Formula; Case; Functional; Nearest-neighbour distance from the molecule's C to surface Ru [angstrom]; Precursor Hf height relative to the top of the undisturbed layer (highest heavy atom) [angstrom]; net Bader charge on the adsorbed molecule [e]
clean ruthenium (0001) surface; "(cyclopentadienyl)trimethoxohafnium adsorbed on a full inhibitor layer of bis(dimethylamino)dimethylsilane (bound by SiMe2(NMe2)2 → SiC6H17N2* + ½ H2; 1.9 per nm²), less one molecule per cell,, 1.57 nm² cell"; r²SCAN+rVV10; 2.17; -0.5; -0.52